DFT results

When TaNbCo3Cu in R3m (+3% biaxial strain in the (0001) plane, other dimensions held) is calculated with r2SCAN, the lowest optical phonon frequency at Γ (imaginary shown as negative) is -85.86 cm⁻¹. We ran r2SCAN on Mo2Au in No. 69 and found that its volume is 16.2 Å³ per atom. We ran HSE06 on Ag2HgGeTe4 in No. 121 and found that its calculated Eg is 0.23 eV. When ZrNbC2 in No. 166 is calculated with r2SCAN, the ρ is 7.155 g cm⁻³, the average nearest-neighbor distance ⟨dNN⟩ is 2.277 Å, the length of lattice vector a is 3.240 Å, the c-axis lattice parameter is 15.94 Å and the average Zr-site bond length (6 nearest neighbors) is 2.331 Å. We ran PET-MAD-S 1.6+D3(BJ) (machine-learned potential) on RbCaH2F in No. 123 (+1.6% uniaxial strain along [100]) and found that its elastic strain energy is 0.885 meV atom⁻¹ and its applied uniaxial stress (σ > 0 for tension) is 0.978 GPa. When Sc3HfZr2Ni6 in No. 12 is calculated with r2SCAN, the ρ is 7.387 g cm⁻³, the length of lattice vector a is 9.013 Å, the unit cell dimension b is 6.302 Å, the c-axis lattice parameter is 7.114 Å, the angle β between the conventional lattice vectors a and c is 109.3 deg and the average distance between Zr and its 14 nearest neighbours is 2.937 Å. When VPt in Pm-3m is calculated with HSE06, the net magnetization is 1.46 μB per atom. We ran r2SCAN on RuPt3 in No. 47 (remark: doubtful) and found that its average Fermi velocity is 3.482 10⁵ m/s. We ran PBEsol on IrPt3Rh4 in No. 166 and found that its speed of sound (shear waves, polycrystal) is 2.859 km/s and its ΘD (elastic) is 393.1 K. We ran HSE06 on double perovskite strontium aluminum niobate (+1% biaxial strain in the (110) plane, other dimensions held) and found that its calculated Eg is 4.43 eV. We ran PBEsol on SrLi2GeS2Se2 in C2 (+1% biaxial strain in the (001) plane) and found that its lowest optical phonon frequency at Γ (imaginary shown as negative) is 81.10 cm⁻¹, its one-third of the trace of the high-frequency dielectric tensor is 5.653 and its directionally averaged long-wavelength refractive index is 2.378. We ran PBEsol on Li2CdSnTe3Se in No. 8 and found that its bulk modulus is 29 GPa. When Rh2NiCu4 in No. 139 is calculated with SevenNet-0 (machine-learned potential) (remark: doubtful: it relaxed to a cell whose proportions differ from the given one's by over 8%; without LO-TO splitting), the highest optical phonon frequency at Γ is 291 cm⁻¹. When Zn3In in I4/mmm is calculated with PBEsol (remark: without LO-TO splitting), the highest optical phonon frequency at Γ is 161 cm⁻¹. We ran HSE06 on TaTiZnGa in I-4m2 and found that its formation enthalpy is -0.27 eV atom⁻¹. We ran r2SCAN on HgCd3STe3 in No. 160 and found that its volume is 32.7 Å³ per atom.